| Compound | Case | Method | Remark | Core-level C 1s binding-energy shift (relative to C bonded to 3 H and C in gaseous BuSH) [eV] |
|---|---|---|---|---|
| amorphous SiO2 with 4.1 OH per nm² | C atom (in a molecule with no bond to the surface; bonded to 3 H and C) of intact adsorbed BuSH, coverage 0.69 per nm² | PBEsol ΔSCF on r²SCAN+rVV10 geometries | not checked against measurements; one small patch, and a learned potential made the glass; the surface is metastable, as it has a lower form | -1.19 |